At the DFT-r2SCAN level, copper selenate (space group C2/c) shows an isochoric specific heat at 298 K of 0.525 J/(g K). At the DFT-r2SCAN level, Ba$_2$TaMoN$_5$ (space group Cmc2$_1$) shows an isochoric specific heat at 298 K of 0.280 J/(g K). According to r2SCAN+rVV10, OsO3F2 (space group P21/c) has an isochoric specific heat at 298 K of 0.396 J/(g K). According to DFT-r2SCAN, Na$_3$MoO$_3$F$_3$ (space group R3) has an isochoric specific heat at 298 K of 0.755 J/(g K). According to DFT-r2SCAN, SrTe$_3$O$_8$ (space group P4$_2$/m) has an isochoric specific heat at 298 K of 0.384 J/(g K). According to DFT-r2SCAN, cobalt(II) iodate (space group P2$_1$) has an isochoric specific heat at 298 K of 0.429 J/(g K). According to r2SCAN+U, double perovskite Y$_2$CoMnO$_6$ has an isochoric specific heat at 298 K of 0.499 J/(g K). At the DFT-r2SCAN level, filled skutterudite CeFe4P12 (space group Im-3) shows an isochoric specific heat at 298 K of 0.473 J/(g K). According to r2SCAN+U, Sr$_2$FeO$_3$Cl (space group P4/nmm) has an isochoric specific heat at 298 K of 0.476 J/(g K). At the r2SCAN+rVV10 level, NiS$_6$F$_2$ (space group C2/m) shows an isochoric specific heat at 298 K of 0.662 J/(g K). At the DFT-r2SCAN level, chalcopyrite copper indium sulfide (space group I-42d) shows an isochoric specific heat at 298 K of 0.377 J/(g K). According to DFT-r2SCAN, CaFe2O4-type BaDy$_2$O$_4$ has an isochoric specific heat at 298 K of 0.283 J/(g K).